Computed values

| formula | system | theory | remark | result |
|---|---|---|---|---|
| MoF₆ adsorbed on 4H-SiC(0001) with monolayer H termination of the top Si atoms | adsorbed as the whole molecule, 1.02 per square nanometre | rev-vdW-DF2//r2SCAN+rVV10 | not checked against measurements; the gap nearly closes, so it's sensitive to the cell and method | Ead (negative values indicate attraction to the surface) -0.20 eV |
| imidazole adsorbed on Si(100)-(2×1), with one Cl on each dimer atom | adsorbed as the whole molecule, 0.85 per square nanometre | r2SCAN+rVV10 | not checked against measurements; a bond of the surface opens | Ead (negative values indicate attraction to the surface) -0.51 eV |
| SiH3(NMe2) adsorbed on chlorinated monoclinic HfO2(-111), with 2.3 terminal Cl and 6.9 bridging Cl per nm² | adsorbed as the whole molecule, 0.76 per square nanometre | ωB97M-V//r2SCAN+rVV10 | not checked against measurements | Ead (negative values indicate attraction to the surface) -0.51 eV |
| HF on GaN(0001) covered by F at three-quarters of a monolayer, counted per top Ga atom | adsorbed as the whole molecule, 0.95 per square nanometre | rev-vdW-DF2//r2SCAN+rVV10 | not checked against measurements; partly dissociated, with a bond stretched by over 18%; the slab has an unscreened polarization field; a bond of the surface opens | Ead (negative values indicate attraction to the surface) -1.05 eV |
| HfCl₄ on bare TiO₂ anatase (101) | adsorbed as the whole molecule, 0.86 per square nanometre | RPBE-D3//r2SCAN+rVV10 | not checked against measurements | Ead (negative values indicate attraction to the surface) -1.55 eV |
| CH₂CHCH₂-precovered Mo(110) (2.7 CH₂CHCH₂ per nm²) with adsorbed CH₃CH₂I | slab area 1.12 × 10⁻¹⁴ cm² per cell | optB88-vdW//rev-vdW-DF2 | the same calculation in rev-vdW-DF2 missed its lab check on clean surfaces | adsorption energy, with more negative values meaning stronger binding -1.15 eV; adsorption energy difference from the bare surface (positive if weaker) 0.26 eV |
| adsorbed SiHCl₃ on hydroxylated bixbyite-type Y₂O₃(111), 3.1 bridging OH/nm² | adsorbed as the whole molecule, 0.52 per square nanometre | RPBE-D3//r2SCAN+rVV10 | not checked against measurements; at best metastable, as a reacted form is lower in r2SCAN+rVV10 | Ead (negative values indicate attraction to the surface) -1.59 eV |
| CH₃(ads) on hex. MoSi₂(10-11) (Si-term.) | - | r2SCAN+rVV10//rev-vdW-DF2 | the same calculation in rev-vdW-DF2 missed its lab check | adsorption energy, with more negative values meaning stronger binding -2.46 eV; formation energy referenced to gas-phase CH₄ and H₂ -0.11 eV |
| butane adsorbed on hydroxylated α-Al2O3(0001), with 15.3 bridging OH per nm² | coverage 0.73 per nm², intact | ωB97M-V//r2SCAN+rVV10 | not checked against measurements | Ead (negative values indicate attraction to the surface) -0.46 eV |
| SiH2(NEt2)2 adsorbed on bare AlN(10-10) | adsorbed as the whole molecule, 0.59 per square nanometre | ωB97M-V//r2SCAN+rVV10 | not checked against measurements; partly dissociated, with a bond stretched by over 18% | Ead (negative values indicate attraction to the surface) -4.74 eV |
| SiMe3Cl adsorbed on bare wurtzite ZnO(10-10) | adsorbed as the whole molecule, 0.75 per square nanometre | RPBE-D3//r2SCAN+rVV10 | not checked against measurements; at best metastable, as a reacted form is lower in r2SCAN+rVV10 | Ead (negative values indicate attraction to the surface) -0.85 eV |
| CH₃NCH₂ adsorbed on the Al-terminated (110) surface of γ-TiAl | - | RPBE//rev-vdW-DF2 | the same calculation in rev-vdW-DF2 missed its lab check | adsorption energy, with more negative values meaning stronger binding -0.44 eV; formation energy taking CH₄(g), NH₃(g) and H₂(g) as reference states 2.87 eV |
| SiBrCl₃ adsorbed on the Si-terminated TiSi(210) surface (b < c < a) | - | r2SCAN+rVV10//rev-vdW-DF2 | the same calculation in rev-vdW-DF2 missed its lab check | adsorption energy, with more negative values meaning stronger binding -0.67 eV; ΔEf [HCl(g)/SiH₄(g)/HBr(g)/H₂(g) reference] -3.94 eV |
| HCl on clean GaSb(110) | adsorbed as the whole molecule, 0.63 per square nanometre | RPBE-D3//r2SCAN+rVV10 | the same calculation in r2SCAN+rVV10 missed its lab check | Ead (negative values indicate attraction to the surface) -0.35 eV |
| HfCp(NMe2)3 adsorbed on bare β-Mo2N(001) | adsorbed as the whole molecule, 0.69 per square nanometre | r2SCAN+rVV10 | this method missed its lab check; the surface is metastable, as it has a lower form | Ead (negative values indicate attraction to the surface) -3.23 eV |
| PhEt adsorbed on bare Cu(111) | coverage 0.67 per nm², intact | rev-vdW-DF2 | the same calculation in r2SCAN+rVV10 missed its lab check | Ead (negative values indicate attraction to the surface) -0.76 eV |
| TiF₄* on Si-terminated C54-TiSi₂(111) | - | RPBE//rev-vdW-DF2 | the same calculation in rev-vdW-DF2 missed its lab check | adsorption energy, with more negative values meaning stronger binding 0.09 eV; ΔEf (vs. Ti(s), HF(g), H₂(g)) -5.59 eV |
| H₂/Ru(10-11) adsorption system | - | rev-vdW-DF2 | this method missed its lab check; some starts fell apart, so it may be short-lived | adsorption energy, with more negative values meaning stronger binding -0.53 eV |
| OH adsorbed on TiN(111), with a full layer of O in the places of the next N, and H on one O in three | coverage 1.08 per nm², intact | r2SCAN+rVV10 | not checked against measurements; an idealized termination; at best metastable, as a reacted form is lower in r2SCAN+rVV10; a bond of the surface opens | Ead (negative values indicate attraction to the surface) -3.04 eV |
| HCl on the bare (111) surface of bixbyite In₂O₃ | adsorbed as the whole molecule, 0.56 per square nanometre | RPA@PBEsol//r2SCAN+rVV10 | not checked against measurements; at best metastable, as a reacted form is lower in r2SCAN+rVV10 | Ead (negative values indicate attraction to the surface) -0.26 eV |
| atomic H adsorbed on bare diamond(100), with symmetric dimers (2×1) | adsorbate density 0.99 nm^-2 | HSE06-D3//r2SCAN+rVV10 | the same calculation in r2SCAN+rVV10 missed its lab check | Ead (negative values indicate attraction to the surface) -4.05 eV; ΔE_ads relative to ½ H₂(g) -1.78 eV |
| CH₃Br/Al₃Ti(110) (Al-terminated) | - | rev-vdW-DF2 | this method missed its lab check | adsorption energy, with more negative values meaning stronger binding -0.37 eV; formation energy taking CH₄(g), HBr(g) and H₂(g) as reference states 0.39 eV |
| GaCl₃-adsorbed α-quartz SiO₂ (0001) surface, 9.7 geminal silanol groups/nm² | adsorbed as the whole molecule, 0.70 per square nanometre | HSE06-D3//r2SCAN+rVV10 | the same calculation in r2SCAN+rVV10 missed its lab check; counts from the monomer, though the vapour can be largely dimers | Ead (negative values indicate attraction to the surface) -1.26 eV |
| cyclo[CH2CH2CH2CH2CHCH] adsorbed on Ir(211) | - | RPBE//rev-vdW-DF2 | the same calculation in rev-vdW-DF2 missed its lab check | adsorption energy, with more negative values meaning stronger binding -0.85 eV; formation energy referenced to gas-phase CH₄ and H₂ 5.17 eV |
| HCl/Ge(100)-(2×1)-Cl (one Cl bonded to each dimer atom) | adsorbed as the whole molecule, 0.78 per square nanometre | rev-vdW-DF2//r2SCAN+rVV10 | not checked against measurements | Ead (negative values indicate attraction to the surface) -0.14 eV |
| incoming F atom adsorbed on Rh(111) with 6.0 N per nm² already on the surface | slab area 1.01 × 10⁻¹⁴ cm² per cell | rev-vdW-DF2 | this method missed its lab check on clean surfaces; the layer has a lower arrangement that the search missed | adsorption energy, with more negative values meaning stronger binding -3.54 eV; adsorption energy difference from the bare surface (positive if weaker) 0.23 eV |
| BCl₃/monoclinic ZrO₂(-111) adsorption system, bare surface | adsorbed as the whole molecule, 0.75 per square nanometre | RPBE-D3//r2SCAN+rVV10 | not checked against measurements | Ead (negative values indicate attraction to the surface) -2.24 eV |
| atomic O adsorbed on Si0.5Ge0.5(100)-(2×1), with one Cl on each dimer atom | coverage 0.82 per nm² | RPBE-D3//r2SCAN+rVV10 | not checked against measurements; one random arrangement of the alloy; a bond of the surface opens | Ead (negative values indicate attraction to the surface) -6.07 eV; ΔE_ads relative to ½ O₂(g) -3.17 eV |
| SiH₃CH₂CHCH₂/CoSi₂(111) (Si-terminated) | - | optB88-vdW//rev-vdW-DF2 | the same calculation in rev-vdW-DF2 missed its lab check | adsorption energy, with more negative values meaning stronger binding -0.60 eV; formation energy taking CH₄(g), SiH₄(g) and H₂(g) as reference states 2.41 eV |
| AsH₃ on clean NiAl(110) | adsorbed as the whole molecule, 1.08 per square nanometre | rev-vdW-DF2 | the same calculation in r2SCAN+rVV10 missed its lab check; at best metastable, as a reacted form is lower in r2SCAN+rVV10 | Ead (negative values indicate attraction to the surface) -0.59 eV |
| TiF₄ on beta-Si₃N₄ (0001) having 6.0 NH₂/nm² plus 6.0 NH/nm² | adsorbed as the whole molecule, 0.67 per square nanometre | HSE06-D3//r2SCAN+rVV10 | not checked against measurements | Ead (negative values indicate attraction to the surface) -1.23 eV |
| HfCp(NMe2)3 adsorbed on bare MgO(100) | adsorbed as the whole molecule, 0.71 per square nanometre | HSE06-D3//r2SCAN+rVV10 | not checked against measurements | Ead (negative values indicate attraction to the surface) -1.40 eV |